HSE06 run on Zr6Al2P in P-62m, no. 189, (10-10) slab, thickness t = 13.0 Å finished: work function = 3.67 eV
PBEsol run on Nb2MoCo in P4/mmm, (110) surface, 4.5 Å film finished: work function = 4.43 eV
r2SCAN run on VNiGe in Pnma, no. 62, (001) slab, thickness t = 10.5 Å finished: work function = 4.50 eV
mBEEF run on ScAl2 in P6/mmm, (11-20) surface, 13.4 Å film finished: work function = 4.48 eV
r2SCAN run on Zr2NbIn in P4/mmm, (110) surface, 5.0 Å film finished: work function = 4.14 eV
mBEEF run on Y3ScAg2 in P4/mmm, no. 123, (101) slab, thickness t = 13.6 Å finished: work function = 3.45 eV
r2SCAN+rVV10 run on Hf2Sb in I4/mmm, (001) surface, 9.4 Å film finished: work function = 4.26 eV
PBEsol run on HfTeSe4, Se-site Br (BrSe) (next to 2 Hf and 1 Te) in a sheet, sublattice concentration 1/24 (remark: doubtful) finished: work function = 4.48 eV